First-principles data

formula; space group; method; result
rhombohedral CoCu₆; R3̄, no. 148; DFT (PBEsol); lowest ω_opt(Γ) (< 0 if imaginary) 151.6 cm^-1
tetragonal BaLaFeTaO₆; I4̄, no. 82; PBEsol+SOC; "DOS within ~0.2 eV of EF 0.412 states/eV per atom; max. atomic spin moment ms 3.565 μB; highest atom-resolved orbital moment mL in absolute value 0.123 μB"